## (Al, F) co-doped rutile TiO₂ with 1 Al replacing Ti and 1 F replacing O in 8 formula units, lowest arrangement found, (101) film clamped to the lattice of SnO2, space group P1, the ideal rutile cell's axes
LDA results
remark: the same calculation in PBEsol on the r2SCAN+rVV10 structure missed its lab check; for one orientation of the dopants
high-frequency dielectric constant along a: 5.83
high-frequency dielectric constant along b: 5.80
optical permittivity ε∞ along c: 7.12

## sulfur–zinc neutral-atom pair in isolation, lowest electronic state found, relative to the separate atoms
scalar-relativistic r2SCAN results
remark: not checked against measurements
interaction energy at a separation of 1.1 Å: 40.24 eV
interaction energy at a separation of 1.2 Å: 25.38 eV
interaction energy at a separation of 1.3 Å: 15.47 eV
interaction energy at a separation of 1.4 Å: 8.858 eV
interaction energy at a separation of 1.5 Å: 4.505 eV
interaction energy at a separation of 1.6 Å: 1.722 eV

## bare NiAl(110), Hf atom (bonded to 4 Cl, and to Ni of the surface) of intact adsorbed HfCl4, coverage 1.08 per nm²
r2SCAN on r2SCAN+rVV10 geometries results
ground-state Bader charge of Hf: 2.05 e
Bader charge on Hf in the core-hole state, including the charge of the hole: 1.71 e
ΔN_Bader of the adsorbate (core-hole state minus ground state, overestimates charge transfer): 1.13

## RP-phase Sr₃Ti₂O₇ co-doped with 1 Al and 1 Nb at the Ti site per 2 f.u., lowest arrangement found, stress-free, space group Amm2, the ideal Ruddlesden-Popper cell's axes a ≤ b
PBEsol results
remark: the same calculation in PBEsol on the r2SCAN+rVV10 structure missed its lab check
high-frequency dielectric constant along a: 5.00
high-frequency dielectric constant along b: 5.00
optical permittivity ε∞ along c: 4.77

## alpha-aluminum oxide, C–N defect pair (C_Al–N_O), charge 0, atom: O with 1 C at 1.36 Å and 2 Al at 1.97 to 2.21 Å, 1.4 Å from the defect
HSE06 ΔSCF on r2SCAN geometries results
remark: such values missed their lab check
O 1s core-electron binding energy shift (ΔCEBE) relative to the pristine lattice: 1.73 eV

## amorphous oxide with a metal composition of In:Ga:Zn = 1:3:2, Ga atom (bonded to 4 O at 1.82 to 1.85 Å), defect-free, quenched sample 3
r2SCAN with semicore states results
remark: such values missed their lab check; a learned potential made the glass
C_Q(⁷¹Ga): 11.8 MHz

## gas-phase reaction AlF3(OH2) → AlF3 + H2O
PBE0-D3(BJ) results
remark: this method missed its lab check
bond strength as the dissociation enthalpy at T = 298 K: 122.5 kJ/mol
entropy of reaction, ΔS_rxn (T = 298 K, P = 1 bar): 125 J/(mol K)

## gas-phase reaction Al(NEt2)3 → AlH(NEt2)2 + EtN=CHMe
transition-state theory on PBE0-D3(BJ) results
remark: not checked against measurements; the saddle lies below the separated products
log10 of the high-pressure-limit rate constant in s⁻¹ at 200 °C: -3.6
log10 of the high-pressure-limit rate constant in s⁻¹ at 300 °C: -0.7
log10 of the high-pressure-limit rate constant in s⁻¹ at 400 °C: 1.4

## second intermediate in the aqueous cleavage of the Si-O bond of Si(NH2)2(OH)-OSiH3 (a cluster model of silicon oxynitride) by water (helped by H3PO4), 3 further explicit waters, etchant at 1 mol/L, associative path; at this point: adduct
B3LYP-D4/C-PCM results
Si–O_LG distance (LG: leaving group): 1.634 Å

## gas-phase negative ion formation via e⁻ + GeFCl₃ → GeCl₃⁻ + F
r2SCAN-D4//ωB97X-D3(BJ) results
remark: not checked against measurements
Eth (thermochemical, 0 K): 1.27 eV

## amorphous oxide of In and Ga in the atomic ratio 1:5, H atom (neighbours Ga at 1.59 Å (which has 4 O); nearest O at 2.51 and 2.52 Å) at an O vacancy holding two H (charge 0; as two H on metals; the missing O was bonded to 1 In and 3 Ga; nearest metals Ga at 2.1 Å, Ga at 2.1 Å, In at 2.3 Å, Ga at 2.8 Å and In at 3.5 Å)
LAK on r2SCAN geometries results
remark: such values missed their lab check, which had only other elements; a learned potential made the glass
²H quadrupole coupling constant C_Q: 0.066 MHz
ηQ: 0.06

## an O vacancy near the interface of SiO2 on the polar faces of GaN, 1.2 Å into the amorphous SiO2 from interface 1, the Ga face, (0001), of GaN against SiO2, total charge +1, reaction: H in the O vacancy → the vacancy + H on a nearby anion
HSE06 results
remark: one path at one site in one model; the products have a lower arrangement; not checked against measurements
energy of the transition state relative to the final state: 1.50 eV
reaction energy, ΔE: 0.95 eV

## the gas-phase dissociative ionization e⁻ + CH2Cl → CH2⁺ + Cl + 2 e⁻
CCSD(T)//ωB97X-D3(BJ) results
remark: not checked against measurements
Eth (thermochemical, 0 K): 14.33 eV

## clean (110) surface of tungsten, N atom (in C8H24N4Ta; bonded to 2 C and Ta) of reacted Ta(NMe2)5 (split into C8H24N4Ta (on W) and C2H6N (on W)), coverage 0.88 per nm²
RPBE ΔSCF on r2SCAN+rVV10 geometries results
remark: its lab check passed, but had no case like this; other products may be lower; the hole is probably overscreened in this small cell; a charge-transfer final state, so the main line may lie higher
N 1s binding energy (referenced to the Fermi level, calibrated to one measured line): 398.08 eV

## orthorhombic Li₂In (Cmcm), r2SCAN structure, axes c < a < b
HSE06 results
ballistic-limit conductance per cross-sectional area, current crossing the (001) plane: 0.553 ×10¹⁵ S/m²
ballistic-limit conductance per cross-sectional area, current crossing the (100) plane: 0.458 ×10¹⁵ S/m²
ballistic-limit conductance per cross-sectional area, current crossing the (010) plane: 0.344 ×10¹⁵ S/m²
ballistic-limit conductance per cross-sectional area, current crossing the (110) plane: 0.450 ×10¹⁵ S/m²
ballistic-limit conductance per cross-sectional area, current crossing the (101) plane: 0.496 ×10¹⁵ S/m²
ballistic-limit conductance per cross-sectional area, current crossing the (011) plane: 0.541 ×10¹⁵ S/m²

## cubic cobalt disilicide (Fm-3m), fluorite-type structure, in shear on (001) along [110], other stresses relaxed
r2SCAN results
remark: the structure may change to another form before the highest stress; past the first instability in r2SCAN
strain along the plane normal under 31.5% shear: -0.4 %
strain along the plane normal under 35% shear: 0.4 %
strain along the plane normal under 38.5% shear: 1.5 %
strain along the plane normal under 40.2% shear: 1.8 %
strain along the plane normal under 42% shear: 19.2 %

## elementary step *SiIOC(CH₃)(CHC(CH₃)(O)) → *acac + *SiI over Si-terminated RhSi(011) (MnP-type cell with b < a < c), acac: acetylacetonate
r2SCAN+rVV10//rev-vdW-DF2 results
remark: the same calculation in rev-vdW-DF2 missed its lab check
energy barrier for the surface reaction from the adsorbed initial state: 1.59 eV

## aqueous HF₂⁻ etch step on SiN_x (cage cluster Si₄(NH)₆, Si-N bond broken at corner SiH-NH, other corners H-passivated), 3 further explicit waters, etchant at 1 mol/L, associative path
PBE0-D3(BJ)/SMD//B3LYP-D4 results
remark: this method missed its lab check
ΔG of the reactant complex vs. separated reactants (25 °C): 21.5 kJ/mol
first transition-state free energy referenced to the reactants at infinite separation (silicon–fluorine bond formation, 25 °C): 35.9 kJ/mol
Gibbs free energy of the intermediate (adduct) relative to the separated reactants at 25 °C: -23.0 kJ/mol
ΔG(separated reactants → product complex) at 25 °C: -87.2 kJ/mol

## Cu/Cu(111), single adatom at a B-type step with alternating Cu and Zn edge atoms
transition-state theory on RPBE with r2SCAN+rVV10's prefactor results
remark: the same calculation in r2SCAN+rVV10 missed its lab check on barriers; the added element's arrangement is assumed
hopping rate per path for step descent at 25 °C: 88000 s⁻¹
hopping rate per path for step descent at 100 °C: 2.7e+06 s⁻¹
hopping rate per path for step descent at 250 °C: 1.3e+08 s⁻¹
hopping rate per path for step descent at 400 °C: 1.2e+09 s⁻¹

## Ag (Fm-3m), H migration by the interstitial mechanism, at the highest saddle for diffusion in three dimensions, H next to 3 Ag
r2SCAN results
shortest H-Ag interatomic distance: 1.81 Å
H offset from the nearest ideal Ag position: 1.68 Å
H jump distance: 1.78 Å

## the reaction HCO* → CH* + O* on Co/Si-terminated CoSi(100)
RPBE//rev-vdW-DF2 results
remark: not checked against measurements
ΔrE for separately adsorbed species: -0.11 eV

## gas-phase dissociative electron attachment e⁻ + SeMe(SMe) → SeMe⁻ + SMe
PBE0-D3(BJ)//ωB97X-D3(BJ) results
remark: not checked against measurements
Eth (thermochemical, 0 K): 0.76 eV

## gas-phase reaction Nb(iPr)F4 → NbF4 + iPr
a collision-limit estimate on r2SCAN-D4//PBE0-D3(BJ) results
remark: not checked against measurements
upper limit of log10 k∞ (k∞ in s⁻¹) at 200 °C: -3.0
upper limit of log10 k∞ (k∞ in s⁻¹) at 300 °C: 0.9
upper limit of log10 k∞ (k∞ in s⁻¹) at 400 °C: 3.7

## reaction Hf(N(CH₃)₂)4(g) + SiH₄(g) → Hf(N(CH₃)₂)3(SiH₃)(g) + HN(CH₃)₂(g)
ωB97M-V//ωB97X-D3(BJ) results
remark: not checked against measurements
activation enthalpy at 298 K relative to the separated reactants on the singlet surface: 110.2 kJ/mol